We ran transition-state theory on optB88-vdW//r2SCAN+rVV10 on the reaction Mo(cht)(CO)3 → C10H7MoO3* + H* (by C-H scission; Mo(cht)(CO)3 = tricarbonyl(cycloheptatriene)molybdenum) on clean (111) surface of platinum (lateral cell area 1.07 nm², under 10 Pa of gas) (remark: r2SCAN+rVV10 missed its lab check on sticking probabilities; a lower, reacted state exists; assumes that the H is carried off; crowded by its periodic images; its electronic state is in doubt; the adsorbed molecule has a nearly broken bond) and found that its base-10 logarithm of the per-site net rate in s⁻¹ at 150 °C, assuming no competing reactions is 0.4, its base-10 logarithm of the per-site net rate in s⁻¹ at 250 °C, assuming no competing reactions is 3.0, its base-10 logarithm of the per-site net rate in s⁻¹ at 350 °C, assuming no competing reactions is 4.0 and its base-10 logarithm of the per-site net rate in s⁻¹ at 450 °C, assuming no competing reactions is 4.1.

When amorphous indium gallium zinc oxide (In:Ga:Zn = 1:4:1 in atomic ratio) with interstitial hydrogen (mean over 4 sites with 1 In + 1 Ga + 1 Zn around the hydroxyl's O) is calculated with HSE (remark: a learned potential made the glass; not checked against measurements), the minimum single-hop proton migration barrier to another O, q = +1 is 0.59 eV.

We ran rev-vdW-DF2 on atomic Ru adsorbed on Ru(10-15) and found that its shortest bond between an Ru atom of the adsorbate and an Ru atom of the surface is 2.48 angstrom.

We ran HSE06 on r2SCAN geometries on an In atom (bonded to 6 O; 3.03 Å from the defect) at interstitial H (charge +1; as a hydroxyl; nearest metals Zn at 2.3 Å, Ga at 2.4 Å, Zn at 2.9 Å, Zn at 3.0 Å and In at 3.0 Å) in amorphous phase of In-Ga-Zn-O with 2:1:1 cation stoichiometry (remark: such values missed their lab check, which had only other elements; a learned potential made the glass; the structure isn't a minimum in HSE06) and found that its nuclear quadrupole interaction constant C_Q(¹¹⁵In) is 154 MHz.

We ran HSE06 ΔSCF on r2SCAN geometries on a Ga atom (with a share of the trapped electrons; neighbours O at 1.87, 1.96 and 2.02 Å; nearest metal Ga at 2.63 Å; 1.26 Å from the defect) at an O vacancy (charge 0; the missing O was bonded to 2 Ga; nearest metals Ga at 1.3 Å, Ga at 1.6 Å, Ga at 3.0 Å, Ga at 3.5 Å and Ga at 3.7 Å) in a-Ga2O3 (remark: not checked against measurements; a learned potential made the glass; includes a lasting rearrangement of the glass) and found that its ΔBE(Ga 2p) relative to the Ga mean in the defect-free film is 0.05 eV.

We ran transition-state theory on optB88-vdW//r2SCAN+rVV10 on the reaction MoOCl4 → MoOCl3* + Cl* at a full inhibitor layer of bis(dimethylamino)dimethylsilane (bound by SiMe2(NMe2)2 → SiC4H12N* + C2H6N*; 1.3 per nm²) on clean (110) surface of tungsten (lateral cell area 1.48 nm², under 10 Pa of gas) (remark: not checked against measurements; from a constrained structure, not a true saddle; with estimated vibrations) and found that its decadic logarithm of the reaction probability per incident molecule at 400 °C is 0.0.

When CH3CH2CH2CH* → CH3CH2CH2C* + H* on the Si-terminated tetragonal WSi2(112) surface is calculated with harmonic transition-state theory on optB88-vdW//rev-vdW-DF2 (remark: the same calculation in rev-vdW-DF2 missed its lab check on barriers), the log₁₀ of the forward rate constant k_f (s⁻¹) at 200 °C is 6.4, the log₁₀ of the forward rate constant k_f (s⁻¹) at 300 °C is 7.6, the log₁₀ of the forward rate constant k_f (s⁻¹) at 400 °C is 8.4 and the log₁₀(k_−1/s⁻¹), reverse step, per site with θ = 1 for each reacting adsorbate, T = 300 °C is 3.4.

We ran ωB97M-V//ωB97X-D3(BJ) on gaseous SnF (name: tin monofluoride) and found that its Sn 5p character of the vertically ionized orbital is 92 %, its F 2p character of the vertically ionized orbital is 4 % and its rms radius of the orbital vacated by ionization without geometry relaxation is 1.8 angstrom.